DFT results

According to r2SCAN, Zn segregated at the Σ3 (112)[1-10] symmetric tilt grain boundary in fcc Ir (segregation site: most compressed Ir, boundary area per solute atom = 0.72 nm²) (remark: this method missed its lab check) has an E_seg relative to a substitutional site in bulk Ir (negative if bound) of 0.19 eV.